DFT results

Compound	Space group	System	Theory	Remark	Result
Mo3WS2Se6	Cm, No. 8	Bi at the Mo position (site 1 of 3), substituted fraction x = 1/6	HSE06	doubtful: the step to a band edge, which was taken from another method's bands, may not hold here	computed electronic gap between occupied and empty levels 0.000 eV
SnSi2	Cm	Ga substituting for Sn (site 3 of 4), 1 in 12	PBEsol	-	lattice parameter a 15.15 angstrom; b-axis length 4.035 angstrom; lattice constant c 9.788 angstrom; ⟨dNN⟩ (dopant site, 4-fold coordination) 2.461 angstrom; volumetric strain based on volume per atom -1.347 %
γ-InSe	R3m, No. 160	two-dimensional structure, layer count 1	LDA	-	IP 6.22 eV
WTaN2	Pmm2, No. 25	neutral vacancy on the Ta sublattice (site 1 of 2), supercell size: 24 atoms	r2SCAN	-	electronic DOS in a window of about ±0.4 eV centered on the Fermi energy 0.202 states/eV per atom
Al5P2As3	I-4m2, No. 119	-	HSE06	-	computed minimum direct band gap 2.242 eV
In2GaSbAs2	P3m1	(11-20) surface, 6.6 Å film	revPBE+D3(BJ)	doubtful: it includes the strain energy of another functional's geometry	E_surf 0.75 J/m2
SnSi3Ge4	R3m, No. 160	As at the Ge position (site 2 of 4), 6.25% As-doped	PBE	doubtful	electronic DOS in a window of about ±0.4 eV centered on the Fermi energy 0.140 states/eV per atom
(001) Cr2MoSi6 surface	C222, No. 21	film 19.3 angstroms in thickness	PBE	doubtful	work function Φ 4.22 eV